First-principles data

Compound & Space group & Case & Method & Remark & Result \\
\hline
Y3CTe & Cmcm & (110) surface, 14.6 Å film & r²SCAN & - & mean distance to the nearest neighbour 2.562 Å; distance between the film's outermost nuclei 13.56 Å; shortest distance between two atoms 2.240 Å \\
monoclinic TaZrO₄(001) & P2₁/c & 5.3 Å thick film & r²SCAN & - & mean distance to the nearest neighbour 1.935 Å; distance between the film's outermost nuclei 4.476 Å; shortest distance between two atoms 1.867 Å \\
Mg2ZnO3 & - & (001) film, about 13 Å thick ({100} on the underlying cubic axes), with Hg for the outermost Zn & GGA-PBEsol & - & mean distance to the nearest neighbour 2.125 Å; height between the outermost atoms 11.68 Å; distance from a replaced site to the nearest atom of the rest of the film 2.170 Å \\
1T-TiS₂ & - & nanosheet, 2-layer-thick film & r2SCAN+D3(BJ) & - & mean distance to the nearest neighbour 2.417 Å; height between the outermost atoms 8.548 Å; mean spacing of the layers 5.731 Å \\
orthorhombic GaAuCa₂(110) & Amm2 & 9.1 Å thick film & r²SCAN & - & mean distance to the nearest neighbour 2.832 Å; distance between the film's outermost nuclei 7.629 Å; shortest distance between two atoms 2.613 Å \\
tetragonal RuWTa₄(110) & P4/mmm & 6.8 Å thick film & r²SCAN & - & mean distance to the nearest neighbour 2.697 Å; distance between the film's outermost nuclei 4.499 Å; shortest distance between two atoms 2.586 Å \\
AgMnSe2 & P-3m1 & (11-20) surface, 3.8 Å film & r²SCAN & - & mean distance to the nearest neighbour 2.547 Å; distance between the film's outermost nuclei 2.426 Å; shortest distance between two atoms 2.483 Å \\
monoclinic Ta₂TiC₂(110) & C2/c & 13.3 Å thick film & r²SCAN & - & mean distance to the nearest neighbour 2.094 Å; distance between the film's outermost nuclei 11.94 Å; shortest distance between two atoms 2.054 Å \\
tetragonal Co₃Cr(100) & I4/mmm & 5.2 Å thick film & GGA-PBEsol & doubtful & mean distance to the nearest neighbour 2.400 Å; distance between the film's outermost nuclei 3.453 Å; shortest distance between two atoms 2.388 Å \\
PdAgF4 & - & (100) film, about 11 Å thick ({110} on the underlying tetragonal axes), with Br for the outermost F & GGA-PBEsol & - & mean distance to the nearest neighbour 2.105 Å; height between the outermost atoms 10.90 Å; distance from a replaced site to the nearest atom of the rest of the film 2.430 Å \\
orthorhombic CuY₃O(100) & Cmcm & 3.6 Å thick film & r²SCAN & - & mean distance to the nearest neighbour 2.378 Å; distance between the film's outermost nuclei 2.521 Å; shortest distance between two atoms 2.188 Å \\
tetragonal CoRh₂Cr(100) & I4/mmm & 3.7 Å thick film & r²SCAN & - & mean distance to the nearest neighbour 2.511 Å; distance between the film's outermost nuclei 2.311 Å; shortest distance between two atoms 2.487 Å \\
monoclinic Cu₂Au₅(001) & C2/c & 3.6 Å thick film & r²SCAN & - & mean distance to the nearest neighbour 2.592 Å; distance between the film's outermost nuclei 2.845 Å; shortest distance between two atoms 2.504 Å \\
TmVO4 & I41/amd & (110) surface, 5.0 Å film & GGA-PBEsol & - & mean distance to the nearest neighbour 1.789 Å; distance between the film's outermost nuclei 4.511 Å; shortest distance between two atoms 1.683 Å \\
Ir5CuAl4 & P4/mmm & (110) surface, 6.3 Å film & r²SCAN & - & mean distance to the nearest neighbour 2.537 Å; distance between the film's outermost nuclei 4.380 Å; shortest distance between two atoms 2.482 Å \\
orthorhombic Al₃La₃Si(010) & Imm2 & 8.8 Å thick film & r²SCAN & - & mean distance to the nearest neighbour 2.789 Å; distance between the film's outermost nuclei 6.801 Å; shortest distance between two atoms 2.488 Å \\